[r2SCAN meta-GGA] ZnBeSe2 (Pm, no. 6): magnetization M = 0.00 Bohr magnetons per atom
[r2SCAN+rVV10] CuCo3Te6 (P-31m, no. 162): theoretical density = 7.92 g/cc, energy relative to the most stable decomposition products = 55 meV per atom, cohesive energy per atom = 3.54 eV per atom, total density of states (TDOS) at E_F = 0.39 per eV per atom